First-principles data

r2SCAN predicts that Ca at the Σ3 (111)[1-10] symmetric tilt grain boundary in bcc Mo (most stable site, one solute atom per 0.69 nm²) has a shortest Ca-Mo distance from the solute of 2.89 Å, a Bader charge of the Ca solute of 1.17 e and a Voronoi volume of the Ca solute of 19.8 Å³.